Simulation summary

Calculations on Be₂Re₂N₃ (No. 164) with DFT (r2SCAN) yield a density of 11.17 g cm⁻³, a cohesive energy per atom of 6.01 eV per atom and a DOS at the Fermi level of 0.09 per eV per atom. Calculations on AgCrGeS₄ (No. 6) with DFT (r2SCAN) yield a density of 4.20 g cm⁻³, an energy relative to competing phases of 59 meV/atom and a cohesive energy per atom of 3.69 eV per atom.